According to r2SCAN, Cu2AuGe (No. 65) has a mass density of 10.49 g/cm³, an energy relative to competing phases of 39 meV/atom, a cohesive energy of 3.77 eV atom⁻¹ and a DOS at EF of 0.22 per eV per atom.